formula & system & method & remark & result \\
\hline
short-circuited Ti(0001)/ZrO2(001)/Ti(0001) capacitor with a polar Pca2_1 film & 8 cation planes thick, hcp Ti strained to fit the film, abrupt single-domain model, polarization counted from cubic fluorite, at the interface that the polarization points away from & r2SCAN+rVV10 & not checked against measurements; the film became distorted at an interface & surface density of contacts between the film's O and the electrode's Ti 22.5 per nm²; shortest contact distance between film O and electrode Ti atoms 2.06 Å; mean interfacial bond length between film O and electrode Ti 2.14 Å; surface density of contacts between the film's Zr and the electrode's Ti 27.5 per nm²; shortest contact distance between film Zr and electrode Ti atoms 2.95 Å; mean interfacial bond length between film Zr and electrode Ti 3.45 Å \\
short-circuited TiN(111)/Pca2_1-Hf0.5Zr0.5O2(001)/TiN(111) heterostructure with each electrode terminated by its Ti plane & 8 cation planes thick, ordered alloy, at +2% biaxial strain, rock-salt TiN strained to fit the film, abrupt single-domain model, polarization counted from cubic fluorite, at the interface that the polarization points away from & r2SCAN+rVV10 & not checked against measurements & surface density of contacts between the film's O and the electrode's Ti 21.8 per nm²; shortest contact distance between film O and electrode Ti atoms 2.08 Å; mean interfacial bond length between film O and electrode Ti 2.17 Å; surface density of contacts between the film's Zr and the electrode's Ti 12.1 per nm²; shortest contact distance between film Zr and electrode Ti atoms 2.88 Å; mean interfacial bond length between film Zr and electrode Ti 3.39 Å \\
short-circuited TiN(111)/Pca2_1-HfO2(001)/TiN(111) heterostructure with each electrode terminated by its Ti plane & 6 cation planes thick, rock-salt TiN strained to fit the film, abrupt single-domain model, polarization counted from cubic fluorite, at the interface that the polarization points away from & r2SCAN+rVV10 & not checked against measurements & surface density of contacts between the film's O and the electrode's Ti 22.9 per nm²; shortest contact distance between film O and electrode Ti atoms 2.07 Å; mean interfacial bond length between film O and electrode Ti 2.16 Å; surface density of contacts between the film's Hf and the electrode's Ti 26.7 per nm²; shortest contact distance between film Hf and electrode Ti atoms 2.92 Å; mean interfacial bond length between film Hf and electrode Ti 3.43 Å \\
a shorted capacitor of polar (Pca21) ZrO2 (001) between Ti-ended TiN(111) electrodes & 8 cation planes thick, rock-salt TiN strained to fit the film, abrupt single-domain model, polarization counted from cubic fluorite, at the interface that the polarization points toward & r2SCAN+rVV10 & not checked against measurements; the film reconstructed here & surface density of contacts between the film's O and the electrode's Ti 22.5 per nm²; shortest contact distance between film O and electrode Ti atoms 2.01 Å; mean interfacial bond length between film O and electrode Ti 2.15 Å; surface density of contacts between the film's Zr and the electrode's Ti 23.8 per nm²; shortest contact distance between film Zr and electrode Ti atoms 2.74 Å; mean interfacial bond length between film Zr and electrode Ti 3.24 Å \\